formula; symmetry; method; result
orthorhombic TaO(PO4); #40; DFT-r2SCAN; "hydrostatic piezoelectric coefficient d_h 15.8 pC/N; minimum principal piezoelectric strain coefficient for a field along the polar axis -5.6 pC/N; maximum shear-mode piezoelectric charge coefficient 24.4 pC/N; highest piezoelectric coupling k² for thickness-shear vibration 24.2 %"
Na3NbO4; Pmn21; DFT-r2SCAN; "hydrostatic piezoelectric coefficient d_h 15.7 pC/N; minimum principal piezoelectric strain coefficient for a field along the polar axis -18.2 pC/N; maximum shear-mode piezoelectric charge coefficient 54.2 pC/N; highest piezoelectric coupling k² for thickness-shear vibration 36.7 %"
La3O2NSe; R3m; DFT-r2SCAN; "hydrostatic piezoelectric coefficient d_h 1.8 pC/N; minimum principal piezoelectric strain coefficient for a field along the polar axis -1.5 pC/N; maximum shear-mode piezoelectric charge coefficient 28.0 pC/N; highest piezoelectric coupling k² for thickness-shear vibration 7.1 %"
trigonal CaZnAsH; #156; DFT-r2SCAN; "hydrostatic piezoelectric coefficient d_h 12.5 pC/N; minimum principal piezoelectric strain coefficient for a field along the polar axis -1.8 pC/N; largest shear piezoelectric strain coefficient in any orientation 17.4 pC/N; highest piezoelectric coupling k² for thickness-shear vibration 6.6 %"
orthorhombic RbVB2O6; #31; DFT-r2SCAN; "hydrostatic piezoelectric coefficient d_h 5.2 pC/N; minimum principal piezoelectric strain coefficient for a field along the polar axis -1.8 pC/N; maximum shear-mode piezoelectric charge coefficient 5.4 pC/N; highest piezoelectric coupling k² for thickness-shear vibration 0.9 %"
Ba3CaOCl6; P63mc; r²SCAN+rVV10; "hydrostatic piezoelectric coefficient d_h 3.4 pC/N; minimum principal piezoelectric strain coefficient for a field along the polar axis -3.8 pC/N; maximum shear-mode piezoelectric charge coefficient 12.4 pC/N; highest piezoelectric coupling k² for thickness-shear vibration 2.6 %"
Li2CdTiO4; I-42m; DFT-r2SCAN; "hydrostatic piezoelectric coefficient d_h 0.0 pC/N; maximum shear-mode piezoelectric charge coefficient 22.2 pC/N; highest piezoelectric coupling k² for thickness-shear vibration 11.5 %"
orthorhombic Na2CdSiO4; #31; DFT-r2SCAN; "hydrostatic piezoelectric coefficient d_h 0.7 pC/N; minimum principal piezoelectric strain coefficient for a field along the polar axis -7.9 pC/N; maximum shear-mode piezoelectric charge coefficient 17.9 pC/N; highest piezoelectric coupling k² for thickness-shear vibration 16.9 %"